Simulation summary

When the FeCo₃Pd₃ (010) surface (Imm2, No. 44) (slab thickness = 7.1 Å) is calculated with HSE06, the electron work function is 4.32 eV.